* SnNbF6 (space group C2/m, No. 12): HSE06 calculated smallest direct band-gap energy Eg,dir 2.26 eV
* K2HfOsO6 (space group Fm-3m, No. 225): HSE06 calculated smallest direct band-gap energy Eg,dir 0.97 eV
* Na2PrSmSe4 (space group P2/m, No. 10): HSE06 (remark: 4f levels left out) calculated smallest direct band-gap energy Eg,dir 2.52 eV
* Ba2GdMoO6 (space group C2/m, No. 12): HSE06 calculated smallest direct band-gap energy Eg,dir 1.26 eV
* TiRhAs (space group F-43m): HSE06 calculated smallest direct band-gap energy Eg,dir 2.37 eV, calculated Eg (with SOC) 1.59 eV
* C8H12O3 (space group P-1, No. 2): HSE06 calculated smallest direct band-gap energy Eg,dir 6.69 eV, calculated Eg (with SOC) 6.69 eV
* BaGeF6 (space group R-3m): HSE06 calculated smallest direct band-gap energy Eg,dir 8.80 eV, calculated Eg (with SOC) 8.64 eV
* ordered K0.5Na0.5CuSe (space group P-3m1, No. 164): HSE06 calculated smallest direct band-gap energy Eg,dir 1.26 eV, calculated Eg (with SOC) 1.25 eV